Task: estimate the HSE06 on r²SCAN geometries result for an O atom (bonded to 3 Ga and 1 Zn; 3.28 Å from the defect) at interstitial H (charge +1; as a hydroxyl; nearest metals Ga at 2.4 Å, Ga at 2.5 Å, Zn at 2.5 Å, Ga at 2.6 Å and Ga at 3.4 Å) in amorphous Ga-Zn oxide (Ga:Zn = 2:1) (remark: such values missed their lab check; a learned potential made the glass; includes a lasting rearrangement of the glass; the sign means little, as η is near 1).
Answer: quadrupole coupling C_Q of ¹⁷O 2.34 MHz

Task: estimate the HSE06 result for a pair made of a Ga atom occupying a Hf lattice site and an Y atom occupying a Zr lattice site in HfZrO4 (Pc) (polar orthorhombic phase, Hf and Zr in alternate (001) planes, charge -1, spin 1/2, about C1 symmetry, nucleus: Zr with 7 O at 2.00 to 2.30 Å, 3.15 Å from the atom with the most spin) (remark: this charge is never the stable one).
Answer: quadrupole coupling eQVzz/h of ⁹¹Zr 43.6 MHz, field-gradient asymmetry η 0.53, net spin on the atom (in its Voronoi cell) -0.004 electrons, net s spin on the atom (in its PAW sphere) -0.001 electrons and net d spin on the atom (in its PAW sphere) -0.003 electrons

Task: estimate the HSE06 result for a vacant In site near the interface of HfO2 with In-terminated InAs(001) (3.5 Å into the InAs from interface 2, the lower cation-terminated (001) face of InAs against HfO2, at a site bonded to 4 As) (remark: one site in one model).
Answer: net spin moment (charge state 0) 1 μB, shortest distance across the vacancy, As-As (charge state 0) 3.61 Å and largest Hirshfeld spin of one atom, on As (charge state 0) 0.71 μB

Q: What does PBE0-D3(BJ)/SMD//B3LYP-D4 give for Si-H bond oxidation by HO2⁻ in water (Si cluster model SiH(SiH3)(OH)-H) (with 3 extra water molecules treated explicitly, 1 mol L⁻¹ etchant, oxidation via a multistep mechanism) (remark: this method missed its lab check)?
A: The Gibbs energy barrier at 25 °C (largest rise from the reactants or any minimum reached first) is 51.7 kJ/mol and the log10 of the Eyring rate per bond in s⁻¹ (25 °C, 1 mol/L of etchant) is 3.7.

Q: What does r²SCAN+rVV10 give for WS2 (P63/mmc) (2H phase, sheared along [2-1-10] on (0001), remaining stresses zero)?
A: The distance between the W-S neighbours that the load stretches most (at 0% shear strain) is 2.406 Å, the distance between the W-S neighbours that the load stretches most (at 1.4% shear strain) is 2.407 Å, the distance between the W-S neighbours that the load stretches most (at 3.5% shear strain) is 2.407 Å, the distance between the W-S neighbours that the load stretches most (at 5.2% shear strain) is 2.408 Å, the distance between the W-S neighbours that the load stretches most (at 6.1% shear strain) is 2.408 Å and the distance between the W-S neighbours that the load stretches most (at 7% shear strain) is 2.408 Å.

Q: What does r²SCAN on HSE06 geometries give for a Hg atom occupying an Al lattice site in alpha-Al2O3 (charge +1, spin 1, about C3 symmetry, nucleus: Hg with 6 O at 2.06 to 2.17 Å, part of the defect and with the most spin) (remark: the isotropic part lacks core polarization)?
A: The isotropic ¹⁹⁹Hg hyperfine coupling a is -1104 MHz and the axial ¹⁹⁹Hg hyperfine coupling b (A∥ = a + 2b) is -10.7 MHz.

Task: estimate the DD-r²SCAN result for a Pt atom occupying a Sn lattice site in cassiterite (SnO2) (most stable geometry for each charge state) (remark: the supercell may bias an open shell's anisotropy; not checked against measurements).
Answer: lowest principal value of the elastic dipole (positive if it expands the crystal) (charge +1, Fermi level at the valence band top) -9.0 eV, middle principal value of the elastic dipole (positive if it expands the crystal) (charge +1, Fermi level at the valence band top) -5.6 eV and highest principal value of the elastic dipole (positive if it expands the crystal) (charge +1, Fermi level at the valence band top) -3.8 eV

Q: What does HSE06 give for Hf at a substitutional site in diamond (C) (most stable geometry for each charge state)?
A: The relaxation volume (charge +1, Fermi level at the valence band top) is 15.5 Å³, the relaxation volume (charge +1, Fermi level at the conduction band bottom) is 16.4 Å³, the slope of the formation energy with tensile biaxial strain in the (001) plane (charge +1, Fermi level at the valence band top, minimum over orientations) is -838 meV/%, the slope of the formation energy with tensile biaxial strain in the (001) plane (charge +1, Fermi level at the valence band top, maximum over orientations) is -784 meV/%, the slope of the formation energy with tensile strain under uniaxial stress along [110] (charge +1, Fermi level at the valence band top, minimum over orientations) is -575 meV/% and the slope of the formation energy with tensile strain under uniaxial stress along [110] (charge +1, Fermi level at the valence band top, maximum over orientations) is -255 meV/%.

Task: estimate the r²SCAN result for substitutional Te on the Sb site at the Sb-core 90° Shockley partial in AlSb (F-43m) (Burgers vector 1/6⟨112⟩, line along ⟨110⟩, glide plane (111), core structure: glide set, with the double-period reconstruction, one defect per 17.5 Å of line) (remark: this method missed its lab check in Si; the core shifts or is rebuilt, so it depends on the defects' spacing; includes the potential of a charged line, which depends on the cell).
Answer: binding energy to the dislocation (positive if they attract, Fermi level 0.31 eV above the valence band) 0.11 eV and binding energy to the dislocation (positive if they attract, Fermi level 0.77 eV above the valence band) 1.21 eV

Q: What does TASK on r²SCAN geometries give for MgZnO2 (Pmc21) with In on 6.25% of the Mg sites (1.3×10²¹ cm⁻³) (ordered alloy, periodic array of neutral dopants, at the undoped r2SCAN lattice, no spin-orbit coupling) (remark: not checked against measurements)?
A: The Fermi level above the conduction band edge (undoped host with as many electrons in jellium) is 1.032 eV.

Q: What does PW6B95-D3(BJ)//ωB97X-D3(BJ) give for the reactant-side complex (gas-phase protolysis, Rh(OH)2Cl + H2O → Rh(OH)3 + HCl) (total electron spin 0) (remark: not checked against measurements)?
A: The enthalpy at 298 K relative to the separated reactants is -63.9 kJ/mol.

Task: estimate the r²SCAN+rVV10 result for a single Sn adatom at a close-packed step on vicinal Nb(110) (remark: this method missed its lab check on metal adatoms; the slab's magnetism may be an artefact).
Answer: adsorption energy at the step's foot, from the free atom (negative if bound) -5.315 eV